First-principles data

When Bi3Mn2O6Cl [#13] is calculated with r²SCAN+U+rVV10, the maximum local magnetic moment is 4.05 Bohr magnetons, the magnetization is 0.00 T and the energy change from FM to the most stable non-FM ordering is -24 meV per magnetic atom.
We ran r²SCAN+rVV10 on IrSbSe4 [C2/m] and found that its calculated electronic band gap is 0.63 eV.
When MnCr2Te4 [C2/m] is calculated with r²SCAN+rVV10, for its lowest face, the specific surface energy is 0.42 J m-2 and the work function Φ is 4.88 eV.
When NaLiS [P4/nmm] is calculated with hybrid DFT (HSE06), the calculated electronic band gap is 4.21 eV.
When a copper interstitial defect in TiVC [#122] is calculated with DFT (r2SCAN), the interstitial copper binding energy is -1.85 eV, the ΔV on adding one Cu atom is 8.2 Å^3 and the net cell magnetic moment change ΔM for one added Cu atom is 0.00 Bohr magnetons.
When Bi24SnGeO40 [P23] is calculated with r²SCANh, the calculated E_g (with SOC) is 3.28 eV, the ρ_calc is 9.14 g/cm^3 and the E_hull (compound itself excluded from the hull) is 9 meV atom⁻¹.
When the (111) surface of La2Rh4In3 [#64] is calculated with DFT (r2SCAN), the specific surface energy is 1.23 J m-2.
When the (110) surface of Nb36RhSi23 [#25] is calculated with DFT (r2SCAN), the specific surface energy is 2.23 J m-2.
We ran DFT (r2SCAN) on the (10-13) surface of LaHgGa [P63mc] and found that its specific surface energy is 1.03 J m-2.
We ran hybrid DFT (HSE06) on Sc2Se3 [#70] and found that its calculated direct band gap is 1.38 eV and its calculated E_g (with SOC) is 1.22 eV. Experiment gives it a band gap of 2.13 eV.
We ran hybrid DFT (HSE06) on CuCd2AlS4 [#8] and found that its calculated direct band gap is 1.70 eV, its calculated E_g (with SOC) is 1.66 eV, its ρ_calc is 4.01 g/cm^3 and its E_hull (compound itself excluded from the hull) is 66 meV atom⁻¹.
We ran r²SCANh on CsGaP [#71] and found that its magnetic moment per atom is 0.00 μ_B/atom.